According to PET-OMat-S (machine-learned potential), Cd6S3Se2Te [Cm] (remark: without LO-TO splitting) has a top zone-centre optical mode of 252 cm-1.